First-principles data

r2SCAN+rVV10 run on bare alpha-Al2O3 (0001), surface Al atom (bonded to 6 O; 1.3 Å below the surface's top heavy atom; one of 7 alike) finished: shortest Al–O bond length = 1.89 Å, distance from Al to its farthest bonded O neighbor = 1.93 Å